First-principles data

DFT-HSE06 predicts that Ga5PtRu4 (space group P4/mmm, tetragonal) (remark: doubtful: it includes the strain energy of another functional's geometry) has a formation energy from the elements of -0.5 eV per atom.
DFT (LDA) predicts that Ti6ZnGa (space group Pm-3) (remark: doubtful: it includes the strain energy of another functional's geometry) has a formation energy from the elements of -0.3 eV per atom.
DFT-PBEsol gives Hg4ZnSeTe4 (space group Imm2, orthorhombic) a formation energy from the elements of -0.2 eV per atom.
DFT-PBEsol predicts that Na2O (space group P42/mnm, tetragonal) has a formation energy from the elements of -1.2 eV per atom. Measurements on Na2O (α, cubic) find a formation enthalpy of -418 kJ/mol (298 K).